First-principles data

Sc<sub>2</sub>S<sub>2</sub>Se (R-3m) was studied in HLE17, where its m<sub>h</sub>* (harmonic average over directions) equals 1.176 mₑ.
ordered InP<sub>0.5</sub>As<sub>0.5</sub> (P-4m2) was studied in HSE06 hybrid DFT, where its calculated direct band gap equals 0.637 eV.
Within MACE-MPA-0+D3(BJ) (machine-learned potential), Te<sub>4</sub>As<sub>3</sub>PSe<sub>2</sub> (Cm) is found to have a lowest Γ-point phonon frequency excluding acoustic modes (imaginary reported as negative) of 54.35 cm^-1.
Within DFT (PBEsol), Al<sub>2</sub>ZnAg<sub>2</sub>S<sub>5</sub> (Cm) is found to have an E<sub>f</sub> of -0.7 eV per atom.
Al<sub>2</sub>GaPAs<sub>2</sub> (Imm2) (-1% (100) biaxial strain) was studied in DFT (PBEsol), where its lowest Γ-point phonon frequency excluding acoustic modes (imaginary reported as negative) equals 89.12 cm^-1, its ε<sub>∞</sub> (isotropic average) equals 10.03 and its mean long-wavelength refractive index equals 3.167.
Within DFT (PBEsol), BeSc2SiN4 (I-42m) (on the lattice of BeAl2SiN4) is found to have a conduction-band effective mass of 0.43 mₑ.
Within DFT (PBEsol), AlFeRuRe (F-43m) is found to have a calculated VBM–CBM gap of 0.0 eV.
Within MACE-MPA-0 (machine-learned potential), Au<sub>2</sub>Ti<sub>2</sub>C (R-3m) is found to have a cell volume per atom of 15 Å³ per atom.
Within vdW-DF3-opt1, Zn<sub>4</sub>Pb<sub>3</sub>CdSe<sub>8</sub> (P3m1) (remark: doubtful: it includes the strain energy of another functional's geometry) is found to have an E<sub>f</sub> of -0.5 eV per atom.
PdUGe (P-62m) was studied in SevenNet-0 (machine-learned potential) (remark: without LO-TO splitting), where its highest optical phonon frequency at Γ equals 177 cm^-1.
Within r2SCAN meta-GGA, NbCuO<sub>3</sub> (R-3) is found to have a strong optical absorption onset E<sub>onset</sub> at 10 μm⁻¹ of 1.411 eV, a reflectivity R(λ = 589 nm) of 42.93 %, a refractive index at 589 nm of 3.439, an extinction coefficient at 589 nm of 2.097, a refractive index at 193 nm of 1.970 and an extinction coefficient at 193 nm of 1.393.
Hf<sub>3</sub>ScC<sub>2</sub>Te<sub>2</sub> (P-6m2) was studied in HSE06 hybrid DFT, where its density of states N(E) averaged over approximately E<sub>F</sub> ± 0.4 eV equals 0.250 states/eV per atom.
MoTi<sub>4</sub> (I4/m) (under uniaxial strain of +1.5% in the [100] direction, other dimensions fixed) was studied in PET-OMat-S (machine-learned potential), where its strain-induced change in total energy equals 1.775 meV/atom and its uniaxial normal stress (compression negative) equals 2.224 GPa.
Within sX-LDA, RbBe4As3 (P4/mmm) (on the lattice of CsBe4As3) is found to have a calculated VBM–CBM gap of 0.8 eV.
MoWTaS<sub>6</sub> (Cm) (+2% equibiaxial strain in (001), other strain components zero) was studied in DFT-LDA, where its density of states N(E) averaged over approximately E<sub>F</sub> ± 0.2 eV equals 0.299 states/eV per atom.
Within r2SCAN meta-GGA, PtCoSi (P4/nmm) ([001] axis strained uniaxially by -1.5%) is found to have a cell volume per atom of 13 Å³ per atom.